DFT results

* L12 Pd3Fe: hybrid DFT (HSE06) volume 14.5 Å³/atom
* MoMn3Ge2C2 (P3m1): DFT (r2SCAN) volume 11.7 Å³/atom
* W3VSi2C6 (P3m1), at 2.5 GPa: PET-MAD-S 1.6 (machine-learned potential) volume 11.5 Å³/atom
* monoclinic MoNbSi4 (C2/m): r²SCAN+D3(BJ) volume 13.8 Å³/atom
* cubic GaLi3 (Fm-3m), -2.4% biaxial strain parallel to (110): DFT (LDA) volume 14.3 Å³/atom
* orthorhombic Al4PtRh3 (Pmmm): DFT (LDA) volume 13.2 Å³/atom
* cubic GaCoMnTa (F-43m): DFT (r2SCAN) volume 12.8 Å³/atom
* Sc2ZrZnCu2Al3 (Amm2): DFT (r2SCAN) volume 16.9 Å³/atom